Calculated properties

| Formula | Case | Functional | Remark | Result |
|---|---|---|---|---|
| bare (0001) β-Si3N4 | surface N atom (bonded to 2 Si, and to Al of the adsorbate; 0.3 Å below the adsorbate-free surface's top heavy atom) beside intact adsorbed AlCl3, adsorbate coverage of 0.67 per nm² | r2SCAN+rVV10 | the surface is metastable, as it has a lower form; at best metastable, as a reacted form is lower | min. N-Si bond distance 1.69 Å; d_max(N–Si) 1.72 Å; substrate–adsorbate bond distance d(N–Al) 1.79 Å |
| Ir(111), with a quarter layer of O in fcc hollows (2×2) | N atom (in H4NSi3; bonded to 3 Si, and to Ir of the surface) of reacted trisilylamine (split into H4NSi3 (on Ir and O) and 5 × H (on Ir)), coverage 0.98 per nm² | r2SCAN+rVV10 | other products may be lower | min. N-Si bond distance 1.79 Å; d_max(N–Si) 1.81 Å; d(N–Ir_surf) 2.19 Å; height relative to the topmost heavy atom of the surface before adsorption 0.9 Å |
| bare MgO(100) | N atom (in H9NSi3; bonded to 3 Si, and to Mg of the surface) of reacted trisilylamine (rearranged), coverage 0.71 per nm² | r2SCAN+rVV10 | other products may be lower | min. N-Si bond distance 1.70 Å; d_max(N–Si) 1.97 Å; d(N–Mg_surf) 2.15 Å; height relative to the topmost heavy atom of the surface before adsorption 2.1 Å |
| hydroxylated monoclinic HfO2(-111), with 2.3 terminal OH and 2.3 bridging OH per nm² | N atom (bonded to 3 Si, and to Hf of the surface) of intact adsorbed trisilylamine, coverage 0.76 per nm² | r2SCAN+rVV10 | - | min. N-Si bond distance 1.76 Å; d_max(N–Si) 1.90 Å; d(N–Hf_surf) 2.43 Å; height relative to the topmost heavy atom of the surface before adsorption 0.6 Å |